formula & system & method & remark & result \\
\hline
amorphous MoO3, OH coverage 4.1 nm⁻² (native MoOx model) & H2O adsorbed on a full inhibitor layer of acetic acid (bound by AcOH + OH* → C2H3O2* + H2O; 4.1 per nm²), simulation cell cross-section 1.46 nm² & ωB97M-V//r2SCAN+rVV10 & r2SCAN+rVV10 missed its lab check on layers' densities and losses; one patch of a glass that a learned potential made & non-dissociative adsorption energy (negative if bound) -0.43 eV \\
clean (0001) surface of ruthenium & reaction AlHMe2 → AlHMe* + Me* (AlHMe2 = hydridodimethylaluminium), in-plane cell area 1.01 nm², pressure of the gas 10 Pa & transition-state theory on optB88-vdW//r2SCAN+rVV10 & r2SCAN+rVV10 missed its lab check on sticking probabilities; an upper limit; no saddle was found & log10 of the reaction probability at 250 °C 0.0 \\
H-passivated Ge(100)-2×1 with each dimer atom bonded to one H & MoO2Cl2 adsorbed, simulation cell cross-section 1.28 nm² & optB88-vdW//r2SCAN+rVV10 & not checked against measurements & non-dissociative adsorption energy (negative if bound) -0.53 eV \\
dried amorphous SiO2 surface exposing strained Si sites (free OH density 1.4 nm⁻²) & bis(ethylcyclopentadienyl)ruthenium adsorbed on a full inhibitor layer of butanethiol (bound by BuSH → C4H9S* + H*; 0.7 per nm²), in-plane cell area 1.45 nm², pressure of the gas 10 Pa & transition-state theory on optB88-vdW//r2SCAN+rVV10 & not checked against measurements; one patch of a glass that a learned potential made; the slab has a lower form; with estimated vibrations & base-10 logarithm of the equilibrium fractional coverage of the intact adsorbate at 250 °C, without reactions -4.2 \\
clean (110) surface of tungsten & reaction Ta(NtBu)(NMe2)3 → C10H26N4Ta* + H* (by C-H scission; Ta(NtBu)(NMe2)3 = (tert-butylimido)tris(dimethylamido)tantalum) at a full inhibitor layer of butanethiol (bound by BuSH → C4H9S* + ½ H2; 6.1 per nm²), in-plane cell area 1.48 nm², pressure of the gas 10 Pa & transition-state theory on rev-vdW-DF2//r2SCAN+rVV10 & not checked against measurements; from a constrained structure, not a true saddle; with estimated vibrations & Arrhenius activation energy for reaction from the adsorbed state (250 °C) 6.57 eV; log10 of the forward rate constant from the adsorbed state (s⁻¹) at 250 °C -54.2; log10 of the reaction probability at 250 °C -70.1 \\
amorphous HfO2 surface with an OH density of 6.7 nm⁻² & reaction O-H* + HfCpCl3 → O-Hf(C5H5)Cl2* + HCl (HfCpCl3 = trichloro(cyclopentadienyl)hafnium) at a full inhibitor layer of acetylacetone (enol) (bound by Hacac + OH* → C5H7O2* + H2O; 3.3 per nm²), less one molecule per cell,, in-plane cell area 1.19 nm², pressure of the gas 10 Pa & transition-state theory on rev-vdW-DF2//r2SCAN+rVV10 & not checked against measurements; from a constrained structure, not a true saddle; one patch of a glass that a learned potential made; the inhibitors move aside, over an unknown barrier; the true top may be higher; with estimated vibrations & log10 of the net turnover frequency in s⁻¹ at 150 °C, neglecting competing reactions -10.9; log10 of the net turnover frequency in s⁻¹ at 250 °C, neglecting competing reactions -9.4; log10 of the net turnover frequency in s⁻¹ at 350 °C, neglecting competing reactions -8.3 \\
clean (110) surface of molybdenum & reaction InCp → C5H4In* + H* (by C-H scission; InCp = (cyclopentadienyl)indium) at a full inhibitor layer of aniline (bound by aniline → C6H6N* + ½ H2; 2.6 per nm²), in-plane cell area 1.54 nm², pressure of the gas 10 Pa & transition-state theory on r2SCAN+rVV10 & not checked against measurements; an unconfirmed saddle; the inhibitors move aside, over an unknown barrier; with estimated vibrations & log10 of the attempt frequency for reaction from the adsorbed state in s⁻¹ at 250 °C 12.1; log10 of the forward rate constant from the adsorbed state (s⁻¹) at 250 °C -7.1 \\
amorphous TiO2 (4.1 OH/nm²) after O-H* + RuCpEt(CO)2 → O-Ru(C5H5)(CO)2* + C2H6 & reaction Ru(C5H5)(CO)2* + H2 → RuH(CO)2* + CpH, simulation cell cross-section 1.46 nm² & HSE06-D3(BJ)//r2SCAN+rVV10 & not checked against measurements; its electronic state is in doubt; one patch of a glass that a learned potential made & Ea from the adsorbed state 2.41 eV; ΔETS (vs. separated reactants) 2.29 eV; net reaction energy with reactants and products at infinite separation 2.53 eV; energy required to desorb the gaseous product 1.97 eV \\
bare W2N(001) (tetragonal, β-Mo2N-type) & reaction Hf(NMe2)4 → Hf(NMe2)3* + NMe2* (Hf(NMe2)4 = tetrakis(dimethylamido)hafnium), in-plane cell area 1.46 nm², pressure of the gas 10 Pa & transition-state theory on optB88-vdW//r2SCAN+rVV10 & r2SCAN+rVV10 missed its lab check on sticking probabilities; its electronic state is in doubt; the product can fall back, so it assumes a further step that takes 1 s; the saddle may be that of another motion; the slab has a lower form; with estimated vibrations & log10 of the net turnover frequency in s⁻¹ at 150 °C, neglecting competing reactions -2.4; log10 of the net turnover frequency in s⁻¹ at 250 °C, neglecting competing reactions -2.0; log10 of the net turnover frequency in s⁻¹ at 350 °C, neglecting competing reactions -1.7; log10 of the net turnover frequency in s⁻¹ at 450 °C, neglecting competing reactions -1.5 \\
bare TiN(100) & reaction Mo(CO)6 → Mo(CO)5* + CO* at a full inhibitor layer of benzotriazole (bound by benzotriazole → C6H4N3* + ½ H2; 5.0 per nm²), less one molecule per cell,, 1.78 nm² cell, gas at 10 Pa & transition-state theory on r2SCAN+rVV10 & not checked against measurements; a higher saddle may lie on the way; with estimated vibrations & Arrhenius activation energy for reaction from the adsorbed state (250 °C) 3.41 eV; log10 of the attempt frequency for reaction from the adsorbed state in s⁻¹ at 250 °C 10.6; log10 of the forward rate constant from the adsorbed state (s⁻¹) at 250 °C -22.2; log10 of the reaction probability at 250 °C -36.0 \\
Al2O3 (amorphous, bare surface) & reaction Ru(PhEt)(Et-chd) → Ru(PhEt)* + Et-chd (Ru(PhEt)(Et-chd) = (1-ethyl-1,4-cyclohexadiene)(ethylbenzene)ruthenium), simulation cell cross-section 1.11 nm² & optB88-vdW//r2SCAN+rVV10 & not checked against measurements; one patch of a glass that a learned potential made & reaction energy from the separated reactants to the adsorbed products -1.00 eV; net reaction energy with reactants and products at infinite separation 0.17 eV; energy required to desorb the gaseous product 1.17 eV \\
hydroxylated wurtzite ZnO(0001) (5.6 bridging OH/nm²) & bis(ethylcyclopentadienyl)ruthenium adsorbed on a full inhibitor layer of aniline (bound by aniline + OH* → C6H6N* + H2O; 4.9 per nm²), less one molecule per cell,, simulation cell cross-section 1.44 nm² & transition-state theory on optB88-vdW//r2SCAN+rVV10 & not checked against measurements; the polar slab has an unscreened field; with estimated vibrations & Arrhenius activation energy of molecular desorption at 250 °C 0.78 eV; base-10 logarithm of the rate constant for desorption of the intact molecule in s⁻¹ at 150 °C 8.9; base-10 logarithm of the rate constant for desorption of the intact molecule in s⁻¹ at 250 °C 10.7; base-10 logarithm of the rate constant for desorption of the intact molecule in s⁻¹ at 350 °C 11.9 \\
clean (111) surface of platinum & reaction Hf(NMe2)4 → Hf(NMe2)3* + NMe2* (Hf(NMe2)4 = tetrakis(dimethylamido)hafnium) at a full inhibitor layer of butanal (bound by butanal → C4H7O* + ½ H2; 5.4 per nm²), less one molecule per cell,, in-plane cell area 1.67 nm², pressure of the gas 10 Pa & transition-state theory on r2SCAN+rVV10 & not checked against measurements; from a constrained structure, not a true saddle; the reference layer relaxed to a lower form; with estimated vibrations & log10 of the attempt frequency for reaction from the adsorbed state in s⁻¹ at 250 °C 7.9; log10 of the forward rate constant from the adsorbed state (s⁻¹) at 250 °C -13.4 \\
a-Si3N4 (F: 4.3 nm⁻², NH: 4.3 nm⁻²) & reaction RuCp2 → Ru(C5H5)* + C5H5* (opening one of the surface's Si-N bonds; RuCp2 = bis(cyclopentadienyl)ruthenium), simulation cell cross-section 1.16 nm² & r2SCAN+rVV10 & not checked against measurements; its edge-sharing tetrahedra may be unusually reactive; one patch of a glass that a learned potential made; the slab has a lower form & reaction energy from the separated reactants to the adsorbed products 2.05 eV \\
clean (111) surface of copper & RuO4 adsorbed on a full inhibitor layer of 1-octanethiol (bound by OctSH → C8H17S* + ½ H2; 6.1 per nm²), less one molecule per cell,, in-plane cell area 1.48 nm², pressure of the gas 10 Pa & transition-state theory on optB88-vdW//r2SCAN+rVV10 & not checked against measurements; with estimated vibrations & base-10 logarithm of the equilibrium fractional coverage of the intact adsorbate at 250 °C, without reactions 0.0 \\
non-crystalline RuO2 skin on Ru(0001) carrying 3.8 OH groups per nm² (native oxide of ruthenium, modelled) & reaction Hf(NEtMe)4 → C12H31HfN4* + H* (by C-H scission; Hf(NEtMe)4 = tetrakis(ethylmethylamido)hafnium), simulation cell cross-section 1.57 nm² & rev-vdW-DF2//r2SCAN+rVV10 & not checked against measurements; its electronic state is in doubt; one patch of a glass that a learned potential made & reaction energy from the separated reactants to the adsorbed products -2.14 eV \\